Within r2SCAN meta-GGA, TaGa2Si (space group I4/mmm, No. 139) is found to have a formation enthalpy of 0.0 eV per atom.
Within r²SCAN+rVV10, Mg2ZnO3 (space group C2/m, No. 12) is found to have a formation enthalpy of -2.5 eV per atom.
Be2Si2C3 (space group P-4m2, No. 115) was studied in r2SCAN meta-GGA, where its formation enthalpy equals -0.3 eV per atom.
Within r2SCAN meta-GGA, Ru2NbO6 (space group Cmmm, No. 65) is found to have a formation enthalpy of -1.8 eV per atom.
NaTi6O11 (space group C2/m, No. 12) was studied in r2SCAN meta-GGA, where its formation enthalpy equals -3.1 eV per atom.
NaPaSb2 (space group R-3m, No. 166) was studied in r²SCAN+rVV10, where its formation enthalpy equals -0.5 eV per atom.
Ru8Cu (space group P-3m1) was studied in r2SCAN meta-GGA, where its formation enthalpy equals 0.0 eV per atom.
Ra2CePtO6 (space group Fm-3m, No. 225) was studied in r²SCAN+U, where its formation enthalpy equals -2.6 eV per atom.
Within r2SCAN meta-GGA, MnInCr4Se8 (space group F-43m, No. 216) is found to have a formation enthalpy of -0.8 eV per atom.
Within r²SCAN+rVV10, TlIn(BO3)2 (space group R-3, No. 148) is found to have a formation enthalpy of -2.0 eV per atom.
Within r2SCAN meta-GGA, CaNiGe (space group Pnma, No. 62) is found to have a formation enthalpy of -0.5 eV per atom.
Within r²SCAN+rVV10, Na2S·5H2O (space group Cmcm, No. 63) is found to have a formation enthalpy of -1.1 eV per atom. When Na2S·5H2O (Cmcm) is measured, the formation enthalpy is -452.7 kcal/mol for Na2S(H2O)5 (298 K).